Computed values

the reaction Ti(N(CH3)2)2Cl2(g) + 2 SiH3N(CH3)2(g) → TiSi2(s) + 4 CH3NCH2(g) + 4 H2(g) + 2 HCl(g) was studied in CCSD(T) with measured sublimation enthalpies and rev-vdW-DF2's formation energy of the solid, where its ΔH(298 K) of reaction equals 6.11 eV.
Within LC-ωPBE-D3(BJ)/SMD//B3LYP-D4, the H3O⁺-assisted cleavage of the Si–N bond of Si(NHSiH3)2(NH2)-NHSiH3 (a Si3N4 model cluster) by H3PO4 in water (1 M pre-complexed etchant, +3 explicit H2O, associative route) (remark: this method missed its lab check; ωB97M-V's Si-N barriers are far below those from measured etch rates) is found to have a ΔG‡ at 25 °C (maximum rise in G from the reactants or any prior minimum) of 37.4 kJ/mol and a log10 k (Eyring, per bond, k in s⁻¹, 25 °C, 1 M preassociated etchant) of 6.2.